## orthorhombic TiCu$_2$Ir [Pmm2, no. 25]
HSE06 hybrid DFT results
remark: doubtful: it includes the strain energy of another functional's geometry
formation energy: -0.36 eV per atom

## orthorhombic MnBi$_2$ [Pnnm, no. 58]
optB86b-vdW results
remark: not the ground state
magnetic moment: 0.89 μB per atom

## rhombohedral Hg$_6$BeS$_2$Se$_5$ [R3m, no. 160]
MACE-MPA-0+D3(BJ) (machine-learned potential) results
shear modulus (Hill average): 11.54 GPa
Young's modulus (Hill average): 32.24 GPa
elastic constant C11: 65.61 GPa
elastic constant C12: 40.64 GPa
elastic constant C13: 41.36 GPa
elastic constant C33: 100.0 GPa

## rhombohedral RbCu$_4$P$_3$ [R$\bar{3}$m, no. 166]
HSE03 results
density of states within about 0.2 eV of the Fermi level: 0.389 states/eV per atom

## trigonal Zr$_3$Al$_3$Si$_2$C$_4$ [P$\bar{3}$m1, no. 164]
GGA-PBEsol results
volume: 13.4 Å³ per atom

## tetragonal Ga$_3$PAs$_2$ [I$\bar{4}$m2, no. 119], +1.2% biaxial strain parallel to (001)
WC results
calculated smallest direct gap: 0.560 eV

## 10H-silicon carbide [P3m1, no. 156]
r2SCAN meta-GGA results
calculated band gap: 2.37 eV
lab value: SiC (6H): band gap = 3.0 eV (approximate value)

## tetragonal MgCu$_2$SiS$_4$ [I$\bar{4}$2m, no. 121]
r2SCAN meta-GGA results
hole mass (harmonic mean over directions): 0.755 m_e